Calculated properties

Q: What does DD-PBE0 on HSE06 geometries give for interstitial W in wurtzite GaN [P63mc] (charge +2, spin 1, about Cs symmetry, nucleus: Ga with 4 N at 1.92 to 1.97 Å, 3.29 Å from the atom with the most spin, mean of 2 alike)?
A: The Voronoi spin population of the atom is 0.012 electrons.

Task: estimate the HSE06-D3(BJ)//r2SCAN+rVV10 result for the reaction O-H* + In(NMe2)3 → O-In(NMe2)2* + HNMe2 (first ligand exchange) on amorphous InGaZnO4 with 6.9 OH per nm² (1.16 nm² cell) (remark: not checked against measurements; one patch of a glass that a learned potential made).
Answer: energy of adsorption of the unreacted species (exothermic taken as negative) -3.16 eV, net energy change from isolated reactants to isolated products -1.83 eV, E_rxn at the preferred site among those considered (non-interacting reactants to non-interacting products) -2.55 eV, ΔE_rxn from separated reactants to products still adsorbed on the surface -2.55 eV and ΔE for desorption of the volatile product 0.73 eV

Task: estimate the HSE06 hybrid DFT result for Ca on Al's site next to Ge on Al's site in wurtzite AlN [P63mc] (charge -1, spin 1/2, about C1 symmetry, nucleus: Ge with 4 N at 1.88 to 2.01 Å, part of the defect and with the most spin) (remark: this charge is never the stable one).
Answer: ⁷³Ge NQCC (eQV_zz/h) 49.1 MHz, EFG asymmetry (V_xx − V_yy)/V_zz 0.44, Voronoi spin population of the atom 0.286 electrons, local s-channel spin population (PAW-sphere projection) 0.127 electrons, atomic p spin population ρ_p (PAW sphere) 0.055 electrons and d-orbital spin population in the atom's PAW sphere 0.014 electrons

Q: What does r2SCAN on r2SCAN+rVV10 geometries give for intact adsorbed CF2 on bare C54-TiSi2(001) (coverage 0.64 per nm²) (remark: the thin slab distorts; the surface is metastable, as it has a lower form; at best metastable, as a reacted form is lower)?
A: The post-adsorption work function φ is 3.89 eV.

Task: estimate the r2SCAN meta-GGA result for an O atom (bonded to 1 In and 3 Zn; 3.33 Å from the defect) at interstitial H (charge +1; as a hydroxyl; nearest metals Ga at 2.4 Å, Zn at 2.6 Å, In at 3.0 Å, Ga at 3.1 Å and Zn at 3.3 Å) in In-Ga-Zn oxide (amorphous, 1:3:2 metal atomic ratio) (remark: not checked against measurements; a learned potential made the glass; without the cell's charged background, about 0.2 eV higher per unit of positive charge; with the core hole its sign may differ).
Answer: initial-state O 1s core-level binding energy shift relative to the O average in the defect-free film 0.00 eV and O 1s binding energy shift in the initial-state approximation, relative to the same atom without the defect 0.08 eV

Q: What does LAK on r2SCAN geometries give for an O atom (neighbours In at 2.06 Å (which has 5 O), In at 2.09 Å (4 O), In at 2.14 Å (6 O); 3.53 Å from the defect) at an O vacancy (charge +2; the missing O was bonded to 3 In; nearest metals In at 2.5 Å, In at 2.6 Å, In at 2.9 Å, Ga at 3.1 Å and In at 3.2 Å) in amorphous InGaO_x (In/Ga = 3/1) (remark: such values missed their lab check; a learned potential made the glass; includes a lasting rearrangement of the glass)?
A: The ¹⁷O QCC (C_Q) is 5.06 MHz and the electric-field-gradient (EFG) asymmetry η is 0.47.

Q: What does ωB97M-V/SMD//B3LYP-D4 give for the second transition state in the aqueous cleavage of the Si-O bond of Si(OH)3-OH by H3PO4 (no further explicit waters, etchant at 1 mol/L, associative path; at this point: Si-O breaks)?
A: The Wiberg index of the scissile Si–O bond to the leaving group is 0.10, the intrinsic atomic orbital partial charge on the central silicon atom is 1.94 e and the IAO charge on the leaving O is -0.77 e.

Q: What does RPBE//r2SCAN+rVV10 give for the reaction Pd(N2H4)* + N2H4(g) → Pd(N2H4)2* at a top Pd atom (originally bonded to 4 Cl) on α-PdCl₂ (110) (1.55 nm² cell) (remark: not checked against measurements)?
A: The reaction energy of the ligand uptake step is -0.96 eV.

Q: What does ωB97M-V//r2SCAN+rVV10 give for the etch step *InF + F2(g) → *InF-F + F (on 1 As), where F is shared with In (F2 splitting its F-F bond; once the site has reacted with 1 F2) on InAs (110) surface, no adsorbates (1.57 nm² cell) (remark: not checked against measurements; a barrierless path may exist; a higher saddle may lie on the way; a lower path may exist; the saddle covers only a later part of the step)?
A: The energy barrier from the start of the reaction path is 0.23 eV and the E_TS − E_separated reactants is -5.52 eV.

Q: What does r2SCAN meta-GGA give for the (100) facet of TaN [Fm3̄m] (15.4 Å slab, with a stepped cut in a cell of 3.11 × 6.22 Å, on one of the slab's two faces, for the Ta atom 0.35 Å below the outermost atom) (remark: in r2SCAN the structure is unstable, or nearly so, even before it's strained; may depend on the slab's thickness; r2SCAN probably overstates the clean faces' magnetism; the clean faces are a reconstruction, which may need heat to form; the slab has begun to turn into another phase)?
A: The Bader charge is 2.00 e and the shortest Ta-N interatomic distance is 2.028 angstrom.

Task: estimate the r2SCAN ΔSCF result for the In_Cd–Hᵢ center in CdTe (charge 0, atom: Te with 1 In at 2.83 Å and 3 Cd at 2.86 to 2.87 Å, 2.8 Å from the defect) (remark: such values missed their lab check, which had only other elements).
Answer: Te 3d core-level shift relative to the perfect crystal 0.09 eV, initial-state contribution to the Te 3d core-level shift relative to the perfect crystal 0.13 eV and screening contribution to the Te 3d binding-energy shift with respect to the pristine crystal -0.04 eV

Q: What does rev-vdW-DF2 give for the reaction 22 HfSi(s) + Hf(N(CH3)2)4(g) → 11 HfSi2(s) + 8 HfC(s) + 4 HfN(s) + 12 H2(g) (remark: this method missed its lab check, putting depositions too far uphill)?
A: The ΔE_rxn (electronic) is -8.68 eV, the reaction free energy at 200 °C with each gas at 1 bar is -17.32 eV, the reaction free energy at 300 °C with each gas at 1 bar is -18.51 eV and the reaction free energy at 400 °C with each gas at 1 bar is -19.75 eV.

Q: What does r2SCAN meta-GGA give for a free-standing 0.48 nm diameter [110] nanowire of Mo2N [I41/amd] (9 atoms per repeat, as Mo6N3) (remark: this method missed its lab check on elements' work functions; partly reconstructed from the ideal cut; magnetic here, unlike the bulk, perhaps spuriously; counted from a Fermi level inside its gap)?
A: The work function is 3.83 eV.

Q: What does HSE06 on r2SCAN geometries give for an O atom (bonded to 2 Ga and 1 Zn at 1.87 to 1.96 Å) in amorphous Ga-Zn oxide (Ga:Zn = 2:1) (defect-free, quenched sample 4) (remark: such values missed their lab check; a learned potential made the glass)?
A: The ¹⁷O QCC (C_Q) is 5.31 MHz.

Q: What does rev-vdW-DF2 with spin-orbit coupling give for a two-layer HfSSe-on-GaSe stack in AbbA BcA order, Se-Hf-S from the bottom within HfSSe (sites lettered from the bottom, anions in capitals, strained to a common lattice) (remark: not checked against measurements)?
A: The theoretical band-gap energy is 0.7 eV.

Task: estimate the LAK ΔSCF on r2SCAN geometries result for an In atom (with a share of the trapped electrons; neighbours O at 2.15, 2.23, 2.25 and 2.37 Å; nearest metal In at 3.02 Å; 3.83 Å from the defect) at interstitial H (charge -1; as a hydroxyl; nearest metals In at 2.6 Å, In at 2.8 Å, In at 2.8 Å, In at 2.8 Å and In at 3.2 Å) in amorphous InZnO_x (In/Zn = 2/1) (remark: not checked against measurements; a learned potential made the glass; it may ionize in a larger cell; metals trap two of the electrons, and in HSE06 such forms are almost never as stable as charge +1; includes a lasting rearrangement of the glass; without the cell's charged background, about 0.2 eV higher per unit of positive charge).
Answer: core-electron binding energy shift ΔCEBE of In 3d from the In mean in the defect-free film -0.03 eV